Within HSE06 hybrid DFT, Al$_2$GaInCu$_4$O$_8$ [P2/m] (remark: doubtful: it includes the strain energy of another functional's geometry) is found to have a mixing enthalpy with respect to Pnnm Cu$_2$InAlO$_4$ and Pnnm Cu$_2$GaAlO$_4$ of 17.90 meV per atom.